DFT results

vdW-DF2 gives NiLiO6I (11-20) (No. 149) (9.9 Å thick) (remark: doubtful: it includes the strain energy of another functional's geometry) a surface energy σ of 1.3 J/m^2.

DFT-PBEsol gives a (010) film of WRuO4 (about 14 Å thick ({110} on the underlying tetragonal axes)) a workfunction of 5.3 eV.

PET-MAD-S 1.6 (machine-learned potential) predicts that AlAs (110) (10.1 Å thick) has a surface energy σ of 0.9 J/m^2.

PET-MAD-S 1.6 (machine-learned potential) gives In10Sb3PAs6 (P1) a ΔE_f of -0.3 eV/atom.

DFT-r2SCAN gives B-site C (CB) (site 1 of 2) in Sc3YB8 (No. 191) (1-in-16 replacement) a cell length a of 6.321 angstrom, a unit cell dimension c of 3.633 angstrom, an average nearest-neighbor distance at the 3-coordinate dopant site of 1.744 angstrom and a per-atom volume change ΔV/V_0 of -1.499 %.

MACE-MPA-0 (machine-learned potential) predicts that CuCa2O3 (001) (No. 71) (18.1 Å thick) has a surface energy σ of 0.7 J/m^2.

GW (G0W0 from PBE) gives ScInGaAlS6 (Cm) a calculated electronic band gap of 2.8 eV.

DFT-PBE predicts that the (100) surface of WPt3 (I4/mmm) (5.9 Å film) has a workfunction of 5.3 eV.

DFT (LDA) gives CdSb (001) (No. 61) (8.5 Å thick) an ionisation energy of 4.8 eV.

DFT-PBE gives ordered PbS0.2Se0.8 (100) (No. 71) (6.5 Å thick) a ⟨d_NN⟩ of 2.986 angstrom, a z_max − z_min of the slab's atomic positions of 4.285 angstrom and a shortest nearest-neighbor distance of 2.895 angstrom.

DFT-PBEsol gives ordered Zr0.5Ti0.5Si (No. 31) a cell length a of 3.700 angstrom, a lattice constant b of 6.697 angstrom, a unit cell dimension c of 5.140 angstrom, a crystal density of 5.090 g/cm³, a ⟨d_NN⟩ of 2.525 angstrom and a shortest nearest-neighbor distance of 2.426 angstrom.

RPBE predicts that the (010) surface of Ni2SiGe (Pmc21) (5.8 Å film) (remark: doubtful: it includes the strain energy of another functional's geometry) has a surface energy σ of 1.7 J/m^2.

DFT-PBE gives Si-site Al (AlSi) in TaSiC2 (No. 160) (1-in-7 replacement) a N(E) within ~0.4 eV of E_F of 0.333 states/eV per atom.

DFT-HSE06 gives a neutral Hf vacancy defect (VHf) in a sheet of HfSSe (cell size N_atoms = 36) an electron affinity of 6.3 eV.

DFT-r2SCAN predicts that Zn-site Bi (BiZn) in ordered Mg0.5Cd0.25Zn0.25O (No. 25) (1-in-4 replacement) has a substitutional energy of 3.6 eV.

DFT-r2SCAN gives the (11-20) surface of W2CO (P3m1) (7.3 Å film) an ionisation energy of 4.5 eV.

DFT-PBEsol predicts that the (001) surface plane of zabuyelite (Li2CO3) (11.2 Å thick) has an electron affinity of 1.0 eV.

r²SCAN+D3(BJ) gives SnCdS2 (No. 160) a hole effective mass m_h* harmonically averaged over directions of 0.922 m_e.

r²SCAN+rVV10+SOC predicts that a neutral Ga vacancy defect (VGa) in ordered In0.75Ga0.25Sb0.25P0.75 (No. 160) (pure-element reservoirs, 32-atom supercell) (remark: doubtful: it includes the strain energy of another functional's geometry) has a defect formation energy of 2.9 eV.

DFT-r2SCAN predicts that Ti-site vanadium in TiMgN2 (No. 62) (V doping level: 25%) has a cell length a of 6.045 angstrom, a lattice constant b of 4.242 angstrom, a unit cell dimension c of 7.040 angstrom, an average nearest-neighbor distance at the 5-coordinate dopant site of 1.989 angstrom and a per-atom volume change ΔV/V_0 of -1.388 %.

rev-vdW-DF2 predicts that a neutral Ga vacancy defect (VGa) in BiGaZr2Te2 (No. 115) (pure-element reservoirs, 24-atom supercell) (remark: doubtful: it includes the strain energy of another functional's geometry) has a defect formation energy of 0.3 eV.

rev-vdW-DF2 predicts that Zr-site Ga (GaZr) in WZrSe2Te2 (No. 156) (1-in-4 replacement) has a substitutional energy of 1.9 eV.

DFT-PBE predicts that a neutral Zr-on-Ti antisite (ZrTi) (next to 1 Hf, 3 Ti and 12 W) in ordered Hf0.25Zr0.25Ti0.5W2 (No. 156) (pure-element reservoirs, 36-atom supercell) has a defect formation energy of -0.5 eV.

PET-MAD-S 1.6 (machine-learned potential) predicts that ordered Nb0.5Ta0.5C (110) (No. 123) (6.7 Å thick) has a surface energy σ of 1.6 J/m^2.